DFT results

When a nearest-neighbor Al(Ge)–Al(Ge) pair in hexagonal GeO₂ (charge -1, spin 1/2, about C1 symmetry, nucleus: Ge with 4 O at 1.70 to 1.75 Å, 4.35 Å from the atom with the most spin) is calculated with r2SCAN on HSE06 geometries, the C_Q(⁷³Ge) is 26.9 MHz and the net spin within the atom's Voronoi cell is 0.000 electrons.